DFT results

Formula & System & Method & Remark & Excess energy of the equally strained parent bulk over the zero-strain bulk monoclinic polymorph (P21/c) [meV per cation] \\
\hline
free-standing (110) slab of tetragonal (P42/nmc) Hf0.5Zr0.5O2 with 6 cation layers & indexed on a 3.6 × 3.6 × 5.2 Å cell, Hf and Zr in alternate planes, at +3% biaxial strain, bare, held to its symmetry & one-shot HSE06 on r2SCAN+rVV10 orbitals and geometries & not checked against measurements & 198.5 \\
nonpolar o-phase (Pbcn) ZrO2 (100) film with 6 layers of metal ions and vacuum on both sides & indexed on a 5.0 × 5.6 × 5.2 Å cell, at +3% biaxial strain, bare & r2SCAN on r2SCAN+rVV10 geometries & not checked against measurements & 131.1 \\
free-standing (112) slab of tetragonal (P42/nmc) HfO2 with 8 cation layers & indexed on a 3.6 × 3.6 × 5.2 Å cell, at -3% biaxial strain, bare & one-shot HSE06 on r2SCAN+rVV10 orbitals and geometries & not checked against measurements & 218.9 \\